Calculated properties

| Crystal | System | Method | Remark | Result |
|---|---|---|---|---|
| the reaction H2O2* → 2 OH* on Rh(111) precovered with 1.9 (Cp) per nm² | 1.57 nm² cell | harmonic transition-state theory on rev-vdW-DF2 | this method missed its lab check on clean surfaces' barriers | log10(k_f/s⁻¹) at 200 °C 12.9; log10(k_f/s⁻¹) at 300 °C 12.9; log10(k_f/s⁻¹) at 400 °C 12.9; log10 of the reverse rate coefficient in s⁻¹ per surface site at 300 °C, for unit coverages of the reacting species -10.4 |
| reaction chd* → cyclo[CH2CHCHCHCHCH]* + H* on Mo/Si-terminated tetragonal MoSi2(110) | chd: 1,3-cyclohexadiene | harmonic transition-state theory on rev-vdW-DF2 | this method missed its lab check on barriers; the barrier may be too low, as DFT didn't follow the whole path | log10(k_f/s⁻¹) at 200 °C 3.2; log10(k_f/s⁻¹) at 300 °C 5.0; log10(k_f/s⁻¹) at 400 °C 6.2; log10 of the reverse rate coefficient in s⁻¹ per surface site at 300 °C, for unit coverages of the reacting species 6.7; log10 of the reaction probability per incident gas molecule at 300 °C 0.0 |
| surface step Ru(acac)3* → Ru(CH3C(O)CHC(CH2)O)(acac)2* + H* on a slab of Ru(0001) carrying 5.0 preadsorbed CH3 per nm² | 1.59 nm² cell, acac: acetylacetonate | harmonic transition-state theory on optB88-vdW//rev-vdW-DF2 | the same calculation in rev-vdW-DF2 missed its lab check on clean surfaces' barriers; may be too fast, as any rise to the separated fragments isn't counted | log10(k_f/s⁻¹) at 200 °C 11.4; log10(k_f/s⁻¹) at 300 °C 11.7; log10(k_f/s⁻¹) at 400 °C 11.9 |
| elementary step cyclo[C(CHC)CHCHCHCH]* → cyclo[C(CC)CHCHCHCH]* + H* on the Al/Ru-terminated RuAl(110) surface | - | harmonic transition-state theory on rev-vdW-DF2 | this method missed its lab check on barriers | log10(k_f/s⁻¹) at 200 °C 6.2; log10(k_f/s⁻¹) at 300 °C 7.4; log10(k_f/s⁻¹) at 400 °C 8.3; log10 of the reverse rate coefficient in s⁻¹ per surface site at 300 °C, for unit coverages of the reacting species 7.2 |
| the reaction Ni(Me-amd)2* → Ni(Me-amd)* + Me-amd* on Ni(111) | Me-amd: N,N'-dimethylacetamidinate | harmonic transition-state theory on rev-vdW-DF2 | this method missed its lab check on barriers; the barrier may be too low, as DFT didn't follow the whole path | log10(k_f/s⁻¹) at 200 °C 5.5; log10(k_f/s⁻¹) at 300 °C 7.3; log10(k_f/s⁻¹) at 400 °C 8.5; log10 of the reverse rate coefficient in s⁻¹ per surface site at 300 °C, for unit coverages of the reacting species 6.8; log10 of the reaction probability per incident gas molecule at 300 °C 0.0 |
| reaction Ni(CH2CHCH2)2* → Ni(CH2CHCH2)* + CH2CHCH2* on the Ni/Si termination of NiSi(111) precovered by CH3 at 5.2 per nm² | 1.16 nm² cell | harmonic transition-state theory on optB88-vdW//rev-vdW-DF2 | the same calculation in rev-vdW-DF2 missed its lab check on clean surfaces' barriers; the saddle has no imaginary mode on a rigid slab; the surface itself rearranges; the layer rearranges into a higher form than its reference, and a lower one may exist; getting through the layer probably has a higher barrier; the saddle is mainly another motion than the bond's breaking; may be too fast, as any rise to the separated fragments isn't counted | log10(k_f/s⁻¹) at 200 °C 2.5; log10(k_f/s⁻¹) at 300 °C 3.6; log10(k_f/s⁻¹) at 400 °C 4.4; log10 of the reactive sticking probability at 300 °C, assuming no blocking by the layer -7.6 |
| surface reaction CHCCH(CH)O_ads → CHCHO_ads + CHC_ads over Ir(100) | - | harmonic transition-state theory on RPBE//rev-vdW-DF2 | - | log10(k_f/s⁻¹) at 200 °C 7.9; log10(k_f/s⁻¹) at 300 °C 8.9; log10(k_f/s⁻¹) at 400 °C 9.6; log10 of the reverse rate coefficient in s⁻¹ per surface site at 300 °C, for unit coverages of the reacting species 1.0 |
| reaction Si2H6* → SiH3SiH2* + H* on Si-terminated MnP-type RhSi(011) (axes b < a < c) precovered with 4.4 PF3 per nm² | 1.58 nm² cell | harmonic transition-state theory on rev-vdW-DF2 | this method missed its lab check on clean surfaces' barriers; an adsorbed state may be short-lived | log10(k_f/s⁻¹) at 200 °C 10.3; log10(k_f/s⁻¹) at 300 °C 10.4; log10(k_f/s⁻¹) at 400 °C 10.5; log10 of the reverse rate coefficient in s⁻¹ per surface site at 300 °C, for unit coverages of the reacting species 9.4 |
| surface step HCOOH* + Br* → HCOO* + HBr* on the (110) face of tungsten | - | harmonic transition-state theory on r2SCAN+rVV10//rev-vdW-DF2 | the same calculation in rev-vdW-DF2 missed its lab check on barriers | log10(k_f/s⁻¹) at 200 °C, per site at unit coverages -2.0; log10(k_f/s⁻¹) at 300 °C, per site at unit coverages 0.8; log10(k_f/s⁻¹) at 400 °C, per site at unit coverages 2.7; log10 of the reverse rate coefficient in s⁻¹ per surface site at 300 °C, for unit coverages of the reacting species 12.2 |
| reaction C2* → 2 C* on Ru/Si-terminated CsCl-type RuSi(110) precovered with 12.3 Si per nm² | 0.97 nm² cell | harmonic transition-state theory on optB88-vdW//rev-vdW-DF2 | the same calculation in rev-vdW-DF2 missed its lab check on clean surfaces' barriers; the surface itself rearranges; the saddle has no imaginary mode on a rigid slab | log10(k_f/s⁻¹) at 200 °C -0.4; log10(k_f/s⁻¹) at 300 °C 2.0; log10(k_f/s⁻¹) at 400 °C 3.6 |
| reaction NbH3Cp2* → NbH2Cp2* + H* on Si-terminated NbSi2(10-12) precovered with 4.9 I per nm² | 2.05 nm² cell | harmonic transition-state theory on RPBE//rev-vdW-DF2 | the surface itself rearranges; may be too fast, as any rise to the separated fragments isn't counted; the reactant is unbound in this method, so this means little | log10(k_f/s⁻¹) at 200 °C 3.7; log10(k_f/s⁻¹) at 300 °C 5.3; log10(k_f/s⁻¹) at 400 °C 6.5 |
| reaction Ti(CH3)Cl3* → Ti(CH3)Cl2* + Cl* on Al-terminated γ-TiAl(110) precovered with 8.8 H per nm² | 1.37 nm² cell | harmonic transition-state theory on optB88-vdW//rev-vdW-DF2 | the same calculation in rev-vdW-DF2 missed its lab check on clean surfaces' barriers; may be too fast, as any rise to the separated fragments isn't counted | log10(k_f/s⁻¹) at 200 °C 8.3; log10(k_f/s⁻¹) at 300 °C 9.2; log10(k_f/s⁻¹) at 400 °C 9.8; log10 of the reactive sticking probability at 300 °C, assuming no blocking by the layer 0.0 |
| reaction MoO2(acac)2* → MoO2(acac)* + acac* on Mo(321) precovered with 5.4 Al per nm² | 1.67 nm² cell, acac: acetylacetonate | harmonic transition-state theory on RPBE//rev-vdW-DF2 | the barrier may be too high, as the path starts above the reactants' lowest state; may be too fast, as any rise to the separated fragments isn't counted | log10(k_f/s⁻¹) at 200 °C 6.6; log10(k_f/s⁻¹) at 300 °C 8.0; log10(k_f/s⁻¹) at 400 °C 9.0; log10 of the reaction probability per incident gas molecule at 300 °C 0.0 |
| reaction CH3NH* → CH3* + NH* on Al-terminated D0₂₃-ZrAl3(110) | - | harmonic transition-state theory on RPBE//rev-vdW-DF2 | - | log10(k_f/s⁻¹) at 200 °C -7.9; log10(k_f/s⁻¹) at 300 °C -4.0; log10(k_f/s⁻¹) at 400 °C -1.3; log10 of the reverse rate coefficient in s⁻¹ per surface site at 300 °C, for unit coverages of the reacting species -7.1 |
| reaction AlH3(N(CH3)3)* → AlH2(N(CH3)3)* + H* on Al-terminated Al3Ti(110) precovered with 3.6 CH3CH(CH3)O per nm² | 1.4 nm² cell | harmonic transition-state theory on r2SCAN+rVV10//rev-vdW-DF2 | the same calculation in rev-vdW-DF2 missed its lab check on clean surfaces' barriers; the layer rearranges into a higher form than its reference, and a lower one may exist; may be too fast, as any rise to the separated fragments isn't counted | log10(k_f/s⁻¹) at 200 °C 12.9; log10(k_f/s⁻¹) at 300 °C 13.0; log10(k_f/s⁻¹) at 400 °C 13.1; log10 of the reactive sticking probability at 300 °C, assuming no blocking by the layer 0.0 |
| H* elimination from adsorbed Ni(iPr-amd)2 to give Ni(CH3CH(CH3)NC(CH3)NC(CH3)CH3)(iPr-amd)* on Al/Ni-terminated NiAl(110) precovered with 2.4 CH3/nm² | 1.64 nm² cell, iPr-amd: N,N'-diisopropylacetamidinate | harmonic transition-state theory on optB88-vdW//rev-vdW-DF2 | the same calculation in rev-vdW-DF2 missed its lab check on clean surfaces' barriers; the barrier may be far too high, as the path may not begin at the reactant's lowest pose; the surface itself rearranges; may be too fast, as any rise to the separated fragments isn't counted | log10(k_f/s⁻¹) at 200 °C 2.3; log10(k_f/s⁻¹) at 300 °C 4.4; log10(k_f/s⁻¹) at 400 °C 5.9 |
| dissociation of adsorbed Si(CH3)3 into adsorbed Si(CH3)2 and CH3 on the (101) surface of θ-CuAl2, Al/Cu-terminated | - | harmonic transition-state theory on RPBE//rev-vdW-DF2 | - | log10(k_f/s⁻¹) at 200 °C 3.6; log10(k_f/s⁻¹) at 300 °C 5.3; log10(k_f/s⁻¹) at 400 °C 6.4; log10 of the reverse rate coefficient in s⁻¹ per surface site at 300 °C, for unit coverages of the reacting species 6.9 |
| reaction HfH(Cp)* → Hf(Cp)* + H* on Hf/N-terminated HfN(100) | - | harmonic transition-state theory on optB88-vdW//rev-vdW-DF2 | the same calculation in rev-vdW-DF2 missed its lab check on barriers | log10(k_f/s⁻¹) at 200 °C 0.9; log10(k_f/s⁻¹) at 300 °C 3.2; log10(k_f/s⁻¹) at 400 °C 4.7; log10 of the reverse rate coefficient in s⁻¹ per surface site at 300 °C, for unit coverages of the reacting species 9.5 |
| the reaction SiH3N(CH3)2* → SiH2N(CH3)2* + H* on Si-terminated C54-TiSi2(111) precovered with 8.8 CH3 per nm² | 1.36 nm² cell | harmonic transition-state theory on RPBE//rev-vdW-DF2 | the surface itself rearranges; an adsorbed state may be short-lived; it may split as it lands; the barrier may be far too high, as the path may not begin at the reactant's lowest pose; the layer rearranges into a higher form than its reference, and a lower one may exist; may include a further rebuilding of the surface; may be too fast, as any rise to the separated fragments isn't counted; the reactant is unbound in this method, so this means little | log10(k_f/s⁻¹) at 200 °C -10.3; log10(k_f/s⁻¹) at 300 °C -6.6; log10(k_f/s⁻¹) at 400 °C -4.0 |
| CH3NHCH2(a) → CH3NHCH(a) + H(a) on CoSi2(110)-Co/Si | - | harmonic transition-state theory on rev-vdW-DF2 | this method missed its lab check on barriers; the barrier may be too low, as DFT didn't follow the whole path | log10(k_f/s⁻¹) at 200 °C 2.5; log10(k_f/s⁻¹) at 300 °C 4.4; log10(k_f/s⁻¹) at 400 °C 5.7; log10 of the reverse rate coefficient in s⁻¹ per surface site at 300 °C, for unit coverages of the reacting species 6.3 |
| the reaction CuO(cod)* → CuO* + cod* on Cu(111) | cod: 1,5-cyclooctadiene | harmonic transition-state theory on r2SCAN+rVV10//rev-vdW-DF2 | the same calculation in rev-vdW-DF2 missed its lab check on barriers; the saddle has no imaginary mode on a rigid slab | log10(k_f/s⁻¹) at 200 °C 0.6; log10(k_f/s⁻¹) at 300 °C 2.8; log10(k_f/s⁻¹) at 400 °C 4.4; log10 of the reverse rate coefficient in s⁻¹ per surface site at 300 °C, for unit coverages of the reacting species 12.3 |
| bond scission step CoH(PF3)4* → Co(PF3)4* + H* on the Co/Si-terminated (100) facet of CoSi at an initial coverage of 5.1 P* per nm² | 1.56 nm² cell | harmonic transition-state theory on RPBE//rev-vdW-DF2 | the reactant is unbound in this method, so this means little | log10(k_f/s⁻¹) at 200 °C -3.8; log10(k_f/s⁻¹) at 300 °C -0.9; log10(k_f/s⁻¹) at 400 °C 1.1 |
| the reaction Hf(CH3O)(MeCp)* → Hf(MeCp)* + CH3O* on Si-terminated HfSi(210) (axes b < c < a) | - | harmonic transition-state theory on rev-vdW-DF2 | this method missed its lab check on barriers | log10(k_f/s⁻¹) at 200 °C -4.8; log10(k_f/s⁻¹) at 300 °C -1.7; log10(k_f/s⁻¹) at 400 °C 0.6; log10 of the reverse rate coefficient in s⁻¹ per surface site at 300 °C, for unit coverages of the reacting species 6.2 |
| reaction NiCp(NO)* → Ni(NO)* + (Cp)* on Ni-terminated δ-Ni2Si(100) (axes b < a < c) precovered with 5.7 CH3 per nm² | 1.05 nm² cell | harmonic transition-state theory on r2SCAN+rVV10//rev-vdW-DF2 | the same calculation in rev-vdW-DF2 missed its lab check on clean surfaces' barriers; the layer rearranges into a higher form than its reference, and a lower one may exist; may be too fast, as any rise to the separated fragments isn't counted | log10(k_f/s⁻¹) at 200 °C -3.5; log10(k_f/s⁻¹) at 300 °C -0.5; log10(k_f/s⁻¹) at 400 °C 1.7; log10 of the reactive sticking probability at 300 °C, assuming no blocking by the layer -3.2 |